Computed values

rev-vdW-DF2 run on monoclinic Ge4S2SeTe [Pm], -1% biaxial strain in the (001) plane finished: mean in-plane stress, positive in tension = -1.049 GPa
DFT-PBE run on SnGeSi4N8 [Pm], -2% biaxial strain in the (001) plane finished: mean in-plane stress, positive in tension = -6.859 GPa
DFT-PBE run on orthorhombic SiGeC14 [Imm2], +1.5% biaxial strain in the (100) plane finished: mean in-plane stress, positive in tension = 11.45 GPa
DFT-PBE run on Sn2GeSi3N8 [Pm], -3% biaxial strain in the (010) plane finished: mean in-plane stress, positive in tension = -10.03 GPa
DFT-PBEsol run on tetragonal BaTiO3, +3% biaxial strain in the (100) plane, other dimensions held finished: mean in-plane stress, positive in tension = 7.421 GPa
DFT-PBEsol run on trigonal Cd8Se5Te3 [P3m1], -3% biaxial strain in the (0001) plane finished: mean in-plane stress, positive in tension = -2.391 GPa
DFT-PBEsol run on AuCu5I6 [P3m1], +2% biaxial strain in the (11-20) plane finished: mean in-plane stress, positive in tension = 1.340 GPa
DFT-PBEsol run on Sr2ZrTiO6 [I4/m], +1.5% biaxial strain in the (100) plane, other dimensions held finished: mean in-plane stress, positive in tension = 5.806 GPa
DFT-PBEsol run on Cd3Se3O10 [P21], -4.5% biaxial strain in the (010) plane finished: mean in-plane stress, positive in tension = -4.659 GPa
DFT-PBEsol run on rhombohedral In3GaO6 [R3], -3% biaxial strain in the (0001) plane finished: mean in-plane stress, positive in tension = -10.94 GPa
DFT (r2SCAN) run on defect pyrochlore AgTaO3, -2.4% biaxial strain in the (110) plane finished: mean in-plane stress, positive in tension = -6.352 GPa
DFT-PBEsol run on spinel Si3N4, +1% biaxial strain in the (001) plane finished: mean in-plane stress, positive in tension = 5.669 GPa
DFT-PBE run on tetragonal NbAs [I41md], -2.4% biaxial strain in the (001) plane finished: mean in-plane stress, positive in tension = -7.342 GPa
DFT-PBEsol run on orthorhombic CoNiB2 [Amm2], -3% biaxial strain in the (001) plane (remark: doubtful) finished: mean in-plane stress, positive in tension = -15.64 GPa
PBE+D3 run on In3SbBi2 [Pmm2], +1% biaxial strain in the (001) plane finished: mean in-plane stress, positive in tension = 0.577 GPa
DFT-PBEsol run on Co2Ag2In3Al3 [Pm], -1.5% biaxial strain in the (001) plane finished: mean in-plane stress, positive in tension = -2.217 GPa